r²SCAN+rVV10 predicts that a surface O atom (bonded to 3 Hf, and to Zr of the adsorbate; 2.6 Å below the adsorbate-free surface's top heavy atom) beside the adsorbed product of the step O-H* + Zr(NMe2)4 → O-Zr(NMe2)3* + HNMe2 on amorphous HfO2 with 6.7 OH per nm² (coverage 0.84 per nm²) (remark: one small patch, and a learned potential made the glass; the product may have lower forms) has a distance from O to its nearest bonded Hf neighbour of 2.03 Å, a distance from O to its farthest bonded Hf neighbor of 2.23 Å and an O–Zr bond length to the adsorbate of 2.29 Å.